Simulation summary

Q: What does PBE give for a (10-10)-oriented MnNbC2 surface [P63/mmc] (d_slab = 4.9 Å) (remark: doubtful)?
A: The work function is 4.60 eV.

Q: What does r2SCAN give for a (100)-oriented tetrapalladium sulfide surface [P-421c] (d_slab = 5.1 Å)?
A: The work function is 5.10 eV.

Q: What does rSCAN give for a (11-20)-oriented cadmium tin arsenide surface [R-3m] (d_slab = 8.0 Å)?
A: The work function is 4.82 eV.

Task: estimate the HSE06 result for a (001)-oriented TiV3O8 surface [Immm] (d_slab = 9.8 Å) (remark: doubtful: this k-mesh is coarse for a metal).
Answer: work function 6.25 eV

Task: estimate the PBEsol result for a (111)-oriented RhAl3 surface [Pm-3m] (d_slab = 13.3 Å).
Answer: work function 4.37 eV

Q: What does PBEsol give for a (11-20)-oriented ZnSiPAs surface [R3m] (d_slab = 9.7 Å)?
A: The work function is 4.92 eV.

Q: What does r2SCAN give for a (0001)-oriented TaCo3 surface [R-3m] (d_slab = 10.3 Å)?
A: The work function is 4.86 eV.

Q: What does vdW-DF give for a (110)-oriented LuReNiAl surface [F-43m] (d_slab = 4.4 Å)?
A: The work function is 2.71 eV.

Q: What does PBE give for a (010) film of FeNiB2 (about 7 Å thick (on the ordered crystal's own axes), with Co for the outermost Fe)?
A: The work function is 4.68 eV.

Q: What does LDA give for a 2D slab of ordered HfS0.5SeTe0.5 [Pm] (1 monolayer) (remark: doubtful)?
A: The work function is 5.06 eV.

Task: estimate the PBEsol result for a neutral Zr vacancy in a sheet of HfZrO3Te (24-atom cell) (remark: doubtful).
Answer: work function 5.31 eV

Q: What does PBEsol give for the (001) surface of FeB-type YNi [Pnma] (13.5 Å film)?
A: The work function is 3.15 eV.

Task: estimate the PBE result for a (11-20) film of SrGaAl (about 11 Å thick).
Answer: work function 3.60 eV

Q: What does PBE give for a (110)-oriented ScGa surface [Pm-3m] (d_slab = 9.5 Å)?
A: The work function is 3.73 eV.

Q: What does PBE give for the (010) surface of CaZrCo4Si4 [C2/m] (7.6 Å film)?
A: The work function is 4.22 eV.

Q: What does PBE give for the (10-10) surface of CoAg [R-3m] (5.5 Å film)?
A: The work function is 4.41 eV.